gas-phase electron-impact dissociative ionization e + HfCl$_{4}$(AsH$_{3}$) → HfCl$_{4}$⁺ + AsH$_{3}$ + 2e
functional: r2SCAN-D4//ωB97X-D3(BJ)
remark: not checked against measurements
thermochemical threshold at 0 K: 11.45 eV

sinoite (disilicon dinitride oxide), Fe interstitial
functional: HSE
remark: a lower state may be missing; this method missed its lab check
highest stable charge q: 2 e
lowest charge state that is stable: -3 e